DFT results

- amorphous In-Zn oxide (In:Zn = 5:1), O atom (bonded to 4 In; to 3 In without the defect; 2.33 Å from the defect) at an O vacancy holding one H (charge -1; as H on metal; the missing O was bonded to 3 In; nearest metals In at 1.9 Å, In at 2.0 Å, In at 2.4 Å, In at 2.7 Å and Zn at 4.0 Å): r2SCAN (remark: such values missed their lab check; a learned potential made the glass; the structure isn't a minimum in HSE06; it may ionize in a larger cell; metals trap two of the electrons, and in HSE06 such forms are almost never as stable as charge +1; the sign means little, as η is near 1) NQCC C_Q for ¹⁷O 2.63 MHz, quadrupolar asymmetry 0.91
- am-InGaZnO4, O atom (bonded to 2 Ga and 2 Zn; to 1 Ga and 2 Zn without the defect; 3.53 Å from the defect) at an O vacancy (charge 0; the missing O was bonded to 2 Ga and 2 Zn; nearest metals Ga at 1.4 Å, Zn at 1.6 Å, Zn at 2.3 Å, Ga at 2.4 Å and Zn at 3.5 Å): HSE06 on r²SCAN geometries (remark: such values missed their lab check; a learned potential made the glass) NQCC C_Q for ¹⁷O -3.10 MHz
- amorphous In-Zn oxide (In:Zn = 1:3), O atom (bonded to 1 In and 3 Zn; 3.67 Å from the defect) at an O vacancy (charge +2; the missing O was bonded to 4 In; nearest metals In at 2.2 Å, In at 2.5 Å, In at 2.6 Å, In at 2.6 Å and Zn at 2.9 Å): r2SCAN (remark: such values missed their lab check; a learned potential made the glass) NQCC C_Q for ¹⁷O -2.44 MHz, quadrupolar asymmetry 0.79
- a-In–Ga–Zn–O with cation ratio In:Ga:Zn = 1:2:1, O atom (bonded to 1 In and 3 Ga; 3.91 Å from the defect) at an O vacancy holding two H (charge 0; as two H on metals; the missing O was bonded to 1 In, 2 Ga and 1 Zn; nearest metals Zn at 1.9 Å, Ga at 2.0 Å, In at 2.2 Å, Ga at 3.0 Å and Ga at 3.2 Å): LAK on r²SCAN geometries (remark: such values missed their lab check; a learned potential made the glass; includes a lasting rearrangement of the glass) NQCC C_Q for ¹⁷O 4.11 MHz
- amorphous In-Ga-Zn oxide (In:Ga:Zn = 3:1:2), O atom (bonded to 2 In and 1 Zn; 1.67 Å from the defect) at interstitial H (charge +1; as a hydroxyl; nearest metals Zn at 2.3 Å, Zn at 2.3 Å, In at 2.6 Å, In at 2.9 Å and In at 3.0 Å): r2SCAN (remark: such values missed their lab check; a learned potential made the glass) NQCC C_Q for ¹⁷O 4.47 MHz, quadrupolar asymmetry 0.19
- a-In–Ga–Zn–O with cation ratio In:Ga:Zn = 2:3:1, O atom (bonded to 2 In and 2 Ga at 1.97 to 2.22 Å), pristine, quenched model 2: r²SCAN with semicore states (remark: such values missed their lab check; a learned potential made the glass; the sign means little, as η is near 1) NQCC C_Q for ¹⁷O -2.27 MHz
- am-In2O3, O atom (bonded to 4 In at 2.13 to 2.50 Å) (the higher in coupling of 2 such), pristine, quenched model 1: r2SCAN (remark: such values missed their lab check; a learned potential made the glass) NQCC C_Q for ¹⁷O 2.00 MHz, quadrupolar asymmetry 0.85
- am-Ga2O3, O atom (bonded to 3 Ga at 1.81 to 1.88 Å), pristine, quenched model 1: HSE06 on r²SCAN geometries (remark: such values missed their lab check; a learned potential made the glass) NQCC C_Q for ¹⁷O 5.32 MHz
- a-In–Ga–Zn–O with cation ratio In:Ga:Zn = 3:2:1, O atom (bonded to 3 In; 3.18 Å from the defect) at an O vacancy holding two H (charge +2; as one H on metal and a hydroxyl; the missing O was bonded to 2 In, 1 Ga and 1 Zn; nearest metals Ga at 1.9 Å, Zn at 2.4 Å, In at 2.7 Å, In at 3.0 Å and In at 3.7 Å): LAK on r²SCAN geometries (remark: such values missed their lab check; a learned potential made the glass) NQCC C_Q for ¹⁷O 5.41 MHz
- a-In–Ga–Zn–O with cation ratio In:Ga:Zn = 2:1:1, O atom (bonded to 2 In and 1 Ga; 2.95 Å from the defect) at an O vacancy holding one H (charge +1; as H on metal; the missing O was bonded to 1 In, 1 Ga and 1 Zn; nearest metals Ga at 1.8 Å, In at 2.3 Å, Zn at 2.6 Å, Ga at 3.3 Å and Zn at 3.5 Å): HSE06 on r²SCAN geometries (remark: such values missed their lab check; a learned potential made the glass) NQCC C_Q for ¹⁷O 4.11 MHz
- a-In–Ga–Zn–O with cation ratio In:Ga:Zn = 1:4:1, O atom (bonded to 2 In and 1 Ga at 1.93 to 2.27 Å), pristine, quenched model 2: LAK on r²SCAN geometries (remark: such values missed their lab check; a learned potential made the glass) NQCC C_Q for ¹⁷O 4.35 MHz
- amorphous indium zinc oxide with an atomic In:Zn ratio of 1:5, O atom (bonded to 1 In and 3 Zn; 3.50 Å from the defect) at interstitial H (charge +1; as a hydroxyl; nearest metals Zn at 2.4 Å, In at 2.8 Å, Zn at 2.8 Å, Zn at 2.8 Å and In at 2.9 Å): HSE06 on r²SCAN geometries (remark: such values missed their lab check; a learned potential made the glass; includes a lasting rearrangement of the glass) NQCC C_Q for ¹⁷O 5.38 MHz